First-principles data

Zr3CoB7 in Cmcm; r2SCAN meta-GGA; average QTAIM atomic volume of Zr: 12.3 Å^3; average QTAIM atomic volume of Co: 9.5 Å^3; average QTAIM atomic volume of B: 9.0 Å^3
orthorhombic Sn2La3O in Pnma, No. 62; r2SCAN meta-GGA; n(La 5d) per atom summed over filled states: 1.7; centroid of the occupied La 5d PDOS (EF = 0): -2.07 eV; n(La 4f) per atom summed over filled states: 0.2; centroid of the occupied La 4f PDOS (EF = 0): -1.78 eV; n(Sn 5s) per atom summed over filled states: 1.4; centroid of the occupied Sn 5s PDOS (EF = 0): -6.48 eV
MgPt7Ge2 in I4/mmm; r2SCAN meta-GGA; Pt–Ge nearest-neighbor distance: 2.49 angstrom; Mg–Pt nearest-neighbor distance: 2.81 angstrom; nearest-neighbour Pt–Pt distance: 2.81 angstrom
tetragonal InZn3Ag4Ca2 in P-4m2, No. 115; r2SCAN meta-GGA; DOS at the Fermi level: 0.43 per eV per atom